Compound  Symmetry  System  Theory  Remark  Result
ZrMnSn2  Pmm2  collinear AFM, moments changing sign from one (010) plane to the next  DFT-PBE  -  volume per atom 21.8 Å³/atom
NbMn2Al  Fm-3m  under biaxial strain of +1% in the (001) plane  DFT (LDA)  -  calculated E_gap 0.00 eV
Ge8SSe3Te4  Pm  +1.6% uniaxial strain along [010]  rev-vdW-DF2  -  hole effective mass (harmonic mean over directions) 0.323 m0; ΔE vs. the undeformed cell 0.875 meV atom⁻¹; uniaxial tensile stress (negative in compression) 0.732 GPa
L12 Fe3Pd  -  -  RPBE  -  magnetic moment per atom 2.14 μB per atom
RhCo  R-3m  -  DFT-PBEsol  -  magnetic moment per atom 1.14 μB per atom
HgGaTe2  R-3m  -  RPBE  doubtful  DOS within ~0.2 eV of EF 0.203 states/eV per atom
Mo2SeTe3  P3m1  -  DFT (LDA)  -  calculated min. direct gap 0.957 eV
TiV4Si3  I4/mcm  under biaxial strain of -2.4% in the (001) plane  DFT-PBE  -  ΔE vs. the undeformed cell 20.77 meV atom⁻¹; mean in-plane normal stress in the tension-positive convention -10.07 GPa